Simulation summary

crystal; system; functional; remark; result
non-crystalline SiCN hydrogenated to 21 at.% H (cell formula Si46N32C26H28); one H2 molecule, energetically preferred site in one glass model, centered 2.42 Å from the nearest atom of the unperturbed network, closest approach H–H at 2.38 Å, guest at rest; r2SCAN+rVV10; "the glass is a bond-switching model; for the intact gas, which may also react with the glass"; "q_Bader(molecule) 0.00 e; intramolecular bond length 0.748 angstrom; largest single-atom displacement of the glass network 0.01 angstrom; energy cost of deforming the glass 0.00 eV"
hydrogenated a-Si containing 10 atomic percent hydrogen (represented by H12Si108); one NH3 molecule, at rest in the lowest-energy site of one cell, centered 1.62 Å from the nearest atom of the pristine glass, shortest contact N–Si 1.90 Å; r2SCAN+rVV10; "a learned potential made the glass; bonds of the glass change"; "q_Bader(molecule) -0.01 e; maximum intramolecular bond length d_max 1.029 angstrom; largest single-atom displacement of the glass network 1.84 angstrom; energy cost of deforming the glass 0.81 eV; residual strain energy E_strain after removing the gas 0.52 eV"
amorphous silicon oxycarbide with 9% C and no H (modelled as Si42C10O64); one HCl molecule, at one cell's bottleneck, in a ring of 8 Si, 2 C and 6 O atoms, centred 1.79 Å from the nearest atom of the undisturbed glass, closest contact H to O 1.58 Å, at the transition state; r2SCAN+rVV10; "the glass is a bond-switching model; for the intact gas, which may also react with the glass"; "q_Bader(molecule) -0.02 e; intramolecular bond length 1.333 angstrom; largest single-atom displacement of the glass network 0.80 angstrom; energy cost of deforming the glass 2.65 eV"
phosphosilicate glass (PSG) with P:Si = 1:8 (Si32P4O74 model); one N2 molecule, at rest in the lowest-energy site of one cell, centered 2.99 Å from the nearest atom of the pristine glass, shortest contact N–O 2.92 Å; r2SCAN+rVV10; the glass is a bond-switching model; "q_Bader(molecule) -0.01 e; intramolecular bond length 1.113 angstrom; largest single-atom displacement of the glass network 0.18 angstrom; energy cost of deforming the glass 0.00 eV"